{"formula": "As₂SSn", "sg": "P2₁/m, monoclinic", "xc": "r2SCAN+rVV10", "density [g/cm³]": 5.20, "energy above competing phases [meV/atom]": 8, "cohesive energy [eV/atom]": 3.42}
{"formula": "MgNi₂H₃ (magnesium nickel hydride)", "sg": "I4/mmm, tetragonal", "xc": "r2SCAN", "density [g/cm³]": 5.18, "energy above competing phases [meV/atom]": 11, "cohesive energy [eV/atom]": 3.19, "states at Fermi level [per eV per atom]": 0.18}
{"formula": "Hf₃Zr₃CoIn₂ intermetallic", "sg": "P6̄2m, hexagonal", "xc": "r2SCAN", "density [g/cm³]": 9.55, "cohesive energy [eV/atom]": 5.37, "states at Fermi level [per eV per atom]": 1.053}
{"formula": "Li₂Mg₂S₃ (lithium magnesium sulfide)", "sg": "P6₃/mmc, hexagonal", "xc": "r2SCAN", "density [g/cm³]": 2.28, "energy above competing phases [meV/atom]": 34, "cohesive energy [eV/atom]": 3.78}
{"formula": "YPt₂Al₂ intermetallic", "sg": "P4/nmm, tetragonal", "xc": "r2SCAN", "density [g/cm³]": 9.74, "cohesive energy [eV/atom]": 5.74, "states at Fermi level [per eV per atom]": 0.574}
{"formula": "Rb₂(NO₂)(OH)·H₂O", "sg": "Pm, monoclinic", "xc": "r2SCAN+rVV10", "density [g/cm³]": 2.92, "energy above competing phases [meV/atom]": 59, "cohesive energy [eV/atom]": 3.66}
{"formula": "ZrSn₂ intermetallic", "sg": "Fddd, orthorhombic", "xc": "r2SCAN", "density [g/cm³]": 7.98, "energy above competing phases [meV/atom]": -45, "cohesive energy [eV/atom]": 4.51, "states at Fermi level [per eV per atom]": 0.34}
{"formula": "Br₂Cl₄Sn", "sg": "P1, triclinic", "case": "spin polarisation off", "xc": "r2SCAN+rVV10", "density [g/cm³]": 3.11, "cohesive energy [eV/atom]": 2.48}
{"formula": "Ra2CaSi", "sg": "P4/nmm", "xc": "r2SCAN", "density [g/cm³]": 4.91, "energy above competing phases [meV/atom]": 43, "cohesive energy [eV/atom]": 2.72, "states at Fermi level [per eV per atom]": 0.51}
{"formula": "AlCZr₂ MAX phase", "sg": "P6₃/mmc, hexagonal", "measured": "density = 5.3 g/cm³ (theoretical density from lattice parameters)", "xc": "r2SCAN", "density [g/cm³]": 5.29, "energy above competing phases [meV/atom]": 47, "cohesive energy [eV/atom]": 6.39, "states at Fermi level [per eV per atom]": 0.29}
{"formula": "Ba₂Br₂CrSe₂", "sg": "I4/mmm, tetragonal", "xc": "r2SCAN+rVV10", "density [g/cm³]": 5.01, "energy above competing phases [meV/atom]": 57, "cohesive energy [eV/atom]": 4.30}
{"formula": "CuPSSi", "sg": "Pca2₁, orthorhombic", "xc": "r2SCAN", "density [g/cm³]": 3.63, "energy above competing phases [meV/atom]": -13, "cohesive energy [eV/atom]": 4.15}
{"formula": "Li₂PtTe (lithium platinum telluride)", "sg": "F4̄3m, cubic", "xc": "r2SCAN+rVV10", "density [g/cm³]": 8.64, "energy above competing phases [meV/atom]": 247, "cohesive energy [eV/atom]": 3.63, "states at Fermi level [per eV per atom]": 0.10}
{"formula": "Zr₂Pd intermetallic", "sg": "I4/mcm, tetragonal", "measured": "Zr2Pd (amorphous): density = 7.97 g/cm³ (melt-spun metallic glass, nominal composition)", "xc": "PBEsol", "density [g/cm³]": 8.19, "states at Fermi level [per eV per atom]": 1.17}
{"formula": "rock-salt SeTh", "measured": "density = 10.18 g/cm³ (NaCl type, X-ray density, X-ray diffraction)", "xc": "PBEsol", "density [g/cm³]": 10.20, "states at Fermi level [per eV per atom]": 0.74}
{"formula": "Mg(ClO2)2", "sg": "Ccce", "xc": "r2SCAN+rVV10", "density [g/cm³]": 2.96, "energy above competing phases [meV/atom]": 267, "cohesive energy [eV/atom]": 2.99}
{"formula": "NaPdH₂ (sodium palladium hydride)", "sg": "P4/mmm, tetragonal", "xc": "r2SCAN", "density [g/cm³]": 5.06, "energy above competing phases [meV/atom]": -10, "cohesive energy [eV/atom]": 2.77, "states at Fermi level [per eV per atom]": 0.13}
{"formula": "Cs2PbSe2", "sg": "C2/c", "xc": "r2SCAN", "density [g/cm³]": 4.81, "cohesive energy [eV/atom]": 2.93}
{"formula": "IOSc", "sg": "Pmmn, orthorhombic", "xc": "r2SCAN", "density [g/cm³]": 4.36, "energy above competing phases [meV/atom]": 20, "cohesive energy [eV/atom]": 5.49}
{"formula": "CaPtSn", "sg": "F-43m", "xc": "PBE", "density [g/cm³]": 7.83, "energy above competing phases [meV/atom]": 169, "cohesive energy [eV/atom]": 4.28, "states at Fermi level [per eV per atom]": 0.79}
{"formula": "Br₂HfO", "sg": "Immm, orthorhombic", "xc": "r2SCAN+rVV10", "density [g/cm³]": 6.01, "energy above competing phases [meV/atom]": 169, "cohesive energy [eV/atom]": 5.39}
{"formula": "Rb₂CdO₂ (rubidium cadmium oxide)", "sg": "Pbcn, orthorhombic", "xc": "r2SCAN", "density [g/cm³]": 4.94, "energy above competing phases [meV/atom]": -23, "cohesive energy [eV/atom]": 2.90}
{"formula": "Bi₂Ti₂S₅ (bismuth titanium sulfide)", "sg": "P3̄m1, trigonal", "xc": "r2SCAN+D4", "density [g/cm³]": 5.84, "energy above competing phases [meV/atom]": 111, "states at Fermi level [per eV per atom]": 0.45}
{"formula": "ScRuSi", "sg": "P-62m", "xc": "r2SCAN+rVV10", "density [g/cm³]": 6.32, "cohesive energy [eV/atom]": 6.22, "states at Fermi level [per eV per atom]": 0.21}